First-principles data

Calculations on an isolated 0.67 nm thick (111) slab of Ir (#225) (3 atomic planes, ordered array of 7.8 H adatoms per nm² on the upper surface) with RPBE on rescaled r²SCAN geometries yield a DOS(E$_F$) normalised by the number of atoms in the conductor of 1.05 states/(eV atom).